Computed values

Within DFT-r2SCAN, Li3AlH6 (space group R-3) is found to have a total magnetic moment per atom of 0.0 μ_B/atom. LiNbO3-type TiZnO<sub>3</sub> (space group R3c) was studied in r2SCAN+rVV10, where its total magnetic moment per atom equals 0.0 μ_B/atom. AgRuLa<sub>3</sub> (space group Cmcm) was studied in r2SCAN+rVV10, where its total magnetic moment per atom equals 0.0 μ_B/atom. half-Heusler PtScSb was studied in DFT-HSE06, where its total magnetic moment per atom equals 0.0 μ_B/atom. LiHfSe2 (space group P-3m1) was studied in DFT-r2SCAN, where its total magnetic moment per atom equals 0.0 μ_B/atom. Within DFT-r2SCAN, RhNiSr (space group Imma) (remark: the magnetic order is undecided) is found to have a total magnetic moment per atom of 0.0 μ_B/atom. Within DFT-r2SCAN, HgCd2Te3 (space group Cmc21) is found to have a total magnetic moment per atom of 0.0 μ_B/atom. Within r2SCAN+rVV10, In<sub>2</sub>HgSe<sub>4</sub> (space group I-4) is found to have a total magnetic moment per atom of 0.0 μ_B/atom. Hf<sub>7</sub>N<sub>8</sub> (space group P-1) was studied in DFT-r2SCAN, where its total magnetic moment per atom equals 0.0 μ_B/atom. Hf2CoAl8 (space group P4/mmm) was studied in DFT-r2SCAN, where its total magnetic moment per atom equals 0.0 μ_B/atom. Within DFT-r2SCAN, In<sub>7</sub>Pt<sub>3</sub> (space group Im-3m) is found to have a total magnetic moment per atom of 0.0 μ_B/atom. HfNdSbO<sub>6</sub> (space group P312) was studied in DFT-HSE06 (remark: 4f moments left out), where its total magnetic moment per atom equals 0.0 μ_B/atom. Within DFT-r2SCAN, Cu<sub>2</sub>CaO<sub>2</sub> (space group Pnma) is found to have a total magnetic moment per atom of 0.0 μ_B/atom. LaAg2Al3 (space group P6/mmm) was studied in DFT-r2SCAN, where its total magnetic moment per atom equals 0.0 μ_B/atom. Within DFT-r2SCAN, ScZr4N5 (space group I4/m) is found to have a total magnetic moment per atom of 0.0 μ_B/atom. Nb<sub>2</sub>TiUO<sub>10</sub> (space group Fddd) was studied in DFT-r2SCAN, where its total magnetic moment per atom equals 0.0 μ_B/atom. SnTl<sub>2</sub>Cl<sub>6</sub> (space group Fm-3m) was studied in DFT-r2SCAN, where its total magnetic moment per atom equals 0.0 μ_B/atom. Within DFT-r2SCAN, La4BiSe3 (space group R-3m) is found to have a total magnetic moment per atom of 0.0 μ_B/atom. Mg<sub>8</sub>Ca (space group I4/mmm) was studied in DFT-r2SCAN, where its total magnetic moment per atom equals 0.0 μ_B/atom. Within DFT-r2SCAN, AlCo<sub>6</sub>Y<sub>12</sub> (space group Im-3) is found to have a total magnetic moment per atom of 0.1 μ_B/atom. Within DFT-r2SCAN, Y<sub>4</sub>GeTe<sub>3</sub> (space group R-3m) is found to have a total magnetic moment per atom of 0.0 μ_B/atom. Within r2SCAN+rVV10, Ti<sub>8</sub>C<sub>3</sub>N<sub>4</sub> (space group P4<sub>3</sub>32) is found to have a total magnetic moment per atom of 0.0 μ_B/atom. milotaite (PdSbSe) was studied in DFT-r2SCAN, where its total magnetic moment per atom equals 0.0 μ_B/atom. Within DFT-HSE06, Ga<sub>2</sub>Mg<sub>2</sub>Te<sub>5</sub> (space group P-3m1) is found to have a total magnetic moment per atom of 0.0 μ_B/atom.